Task: estimate the r2SCAN result for SrFe2ZrO6 in Pmn21, no. 31 (remark: not the ground state).
Answer: magnetic moment per atom 0.99 μ_B/atom

Task: estimate the r2SCAN result for CrAl12 (001) in Im-3, no. 204 (film 3.7 angstroms in thickness) (remark: doubtful).
Answer: magnetic moment per atom 0.36 μ_B/atom

Q: What does LDA give for Co2Ni2Cu in P-3m1, no. 164?
A: The magnetic moment per atom is 0.83 μ_B/atom.

Task: estimate the PBEsol result for Co3Pd in P-6m2.
Answer: magnetic moment per atom 1.35 μ_B/atom

Q: What does r2SCAN give for Ca2MnN3 in P-1, no. 2?
A: The magnetic moment per atom is 0.17 μ_B/atom.

Q: What does PBEsol give for a thin film exposing the (11-20) face of Pt2NiAg (~8 Å thick, outermost Ag replaced by Au)?
A: The magnetic moment per atom is 0.36 μ_B/atom.

Task: estimate the PBEsol+SOC result for VNbO4 (110) in C2/m, no. 12 (film 3.7 angstroms in thickness).
Answer: magnetic moment per atom 0.33 μ_B/atom

Task: estimate the BEEF-vdW result for Mn4RhCo3 (100) in I4/mmm, no. 139 (film 6.1 angstroms in thickness).
Answer: magnetic moment per atom 2.44 μ_B/atom

Task: estimate the r²SCAN+rVV10 result for CrRh (110) in P4/mmm, no. 123 (film 11.1 angstroms in thickness).
Answer: magnetic moment per atom 1.62 μ_B/atom

Task: estimate the HSE06 result for Fe2PtNi (11-20) in R-3m, no. 166 (film 7.8 angstroms in thickness).
Answer: magnetic moment per atom 1.88 μ_B/atom

Task: estimate the PBEsol result for VPd2NiGe2 (001) in P21/m, no. 11 (film 7.2 angstroms in thickness).
Answer: magnetic moment per atom 0.29 μ_B/atom

Task: estimate the r2SCAN result for Fe2Nb2O7 (010) in C2/m, no. 12 (film 8.1 angstroms in thickness).
Answer: magnetic moment per atom 0.73 μ_B/atom